monoclinic In3Se2S (No. 8), 2D sheet, 1 layer by SevenNet-0+D3(BJ) (machine-learned potential) => cleavage energy 0.28 J/m²
MoPt2-type VPt2 (Immm), (010) surface, 7.6 Å film by r2SCAN => density of states within about 0.2 eV of the Fermi level 1.045 states/eV per atom
hexagonal CaMgCuS3 (No. 189) by PBE => formation energy -1.05 eV per atom
AlCu, (110)-oriented film, about 8 Å thick, with Ni for the outermost Al by PBEsol (remark: doubtful) => density of states within about 0.2 eV of the Fermi level 0.553 states/eV per atom
monoclinic Cd3Al2SnO8 (No. 8), neutral point defect v_Cd (site 2 of 3), 28-atom cell, from the pure elements by PBEsol+D3(BJ) (remark: doubtful: it includes the strain energy of another functional's geometry) => formation energy 5.47 eV
L12 TaCo3 (Pm-3m), (111) surface, 8.4 Å film by PBE => surface energy 2.76 J/m²
orthorhombic SnSi2CGe2 (100) surface (No. 44), 5.6 Å film by LDA => work function 5.00 eV
B2 MgRh by LDA => calculated band gap 0.00 eV
triclinic Ga7As2P2Sb3 (No. 1) by HSEsol (remark: doubtful: it includes the strain energy of another functional's geometry) => energy of mixing from Ga7As4Sb3 and Ga7P4Sb3 in the R3 structure -0.481 meV/atom
monoclinic WMoSe3Te (No. 10), 2D sheet, 2 layers by PBE+D3(BJ) => mean distance to the nearest neighbour 2.562 Å, height between the outermost atoms 10.12 Å, mean spacing of the layers 6.686 Å
monoclinic Na3Pb2 (No. 12) by PBEsol (remark: doubtful) => density of states within about 0.2 eV of the Fermi level 0.286 states/eV per atom
w-boron nitride (10-10) surface, 11.1 Å film by PET-OMat-S (machine-learned potential) => surface energy 2.06 J/m²